First-principles data

| Formula | System | Method | Remark | Result |
|---|---|---|---|---|
| Si-terminated MoSi2(10-11) slab (hexagonal bulk structure) with CH3NH2 adsorbed | - | detailed balance with unit sticking on RPBE//rev-vdW-DF2 | the same calculation in rev-vdW-DF2 missed its lab check on binding energies | log10(kd/s⁻¹) for desorption at 200 °C 11.3; log10(kd/s⁻¹) for desorption at 300 °C 12.2; log10(kd/s⁻¹) for desorption at 400 °C 12.9 |
| gas-phase ion-pair formation e⁻ + AlMe2(hfac) → AlMe(hfac)⁺ + CH3⁻ + e⁻ | hfac: hexafluoroacetylacetonato | ωB97M-V//ωB97X-D3(BJ) | not checked against measurements | 0 K thermochemical limit for the reaction 9.49 eV |
| electron-attachment-induced fragmentation of vapor-phase BOCl2 into BCl2⁻ and neutral O | - | CCSD(T)//ωB97X-D3(BJ) | not checked against measurements | 0 K thermochemical limit for the reaction 4.30 eV |
| InGaZnO4 (amorphous, quench rate = 270 K/ps) | O atom (bonded to 1 In and 2 Ga at 1.84 to 2.12 Å), quenched, defect-free, sample ID 3 | HSE06 on r2SCAN geometries | such values missed their lab check; a learned potential made the glass | C_Q(¹⁷O) 5.37 MHz |
| thermal ALD of RhSi on Si-terminated MnP-type RhSi(011) (axes b < a < c) from [RhCl(PF3)2]2, then SiHCl3, then H2 | doses: 10 Pa for 2 s then 100 Pa for 10 s then 100 Pa for 10 s, with 5 s purges | a mean-field microkinetic model on RPBE//rev-vdW-DF2 (worse than guessing on published processes) | this model missed its lab check; growth from the precursor alone may be false; some by-products' volatility is assumed; saturation is unsure, as dense layers rebuild the surface; no growth of RhSi; that may be false, as this functional puts deposition too far uphill | net Rh deposition per ALD cycle at 100 °C 0.00 atoms/nm²; net Si deposition per ALD cycle at 100 °C 0.00 atoms/nm² |
| ZrO2 (polar orthorhombic, No. 29) doped with Ca and Ta on 3.12% and 6.25% of the cation sites respectively | no applied stress, Zr29Ta2CaO64 quasirandom supercell (one configuration), homogeneous reversal via polar-spacer layer interchange | r2SCAN meta-GGA | not checked against measurements | relative energy of the reversed state (initial state = 0, dopants not redistributed) 0.1 meV per formula unit; switched charge density along c divided by two (Ps) 51.7 μC/cm2 |
| ZnEt2 adsorbed on Si0.5Ge0.5(100)-(2×1), with one Cl on each dimer atom | non-dissociative adsorption, θ = 0.82 nm⁻² | r2SCAN+rVV10 | one random arrangement of the alloy; at best metastable, as a reacted form is lower in r2SCAN+rVV10 | minimum non-bonding separation of adsorbate Zn from surface Cl 3.17 Å |
| Cu2O(100) with a bridging OH density of 5.6 nm⁻², as a model of the native oxide on Cu | reaction [C5H7O2]* + MoCl5 → Cl* + [C5H7O2]MoCl4* at a full inhibitor layer of acetylacetone (enol) (bound by Hacac + OH* → C5H7O2* + H2O; 2.8 per nm²), less one molecule per cell,, 10 Pa gas pressure, 1.43 nm² cell | transition-state theory on r2SCAN+rVV10 | not checked against measurements; its electronic state is in doubt; with estimated vibrations | log10 of the prefactor of the reaction from the adsorbed state in s⁻¹ at 400 °C 13.2; log10 of the forward rate constant from the adsorbed state (s⁻¹) at 400 °C 1.4 |